Simulation summary

formula & space group & system & theory & remark & theoretical bandgap energy [eV] & expt. \\
\hline
FeB-type titanium monosilicide & - & (110) surface, 4.7 Å film & PBEsol & - & 0.00 & bulk TiSi (Pnma): band gap = 0 eV (metallic, no gap) \\
ScCuOS & P4/nmm & (100) surface, 14.4 Å film & HISS & doubtful: the cells may differ in a second way, such as a distortion that only some of them made, so their differences needn't come from the stated change & 3.07 & - \\
Ni2AuCu & P4mm & - & r2SCAN & - & 0.00 & - \\
Sc$_5$Fe & P-1 & - & HSE06 & - & 0.00 & - \\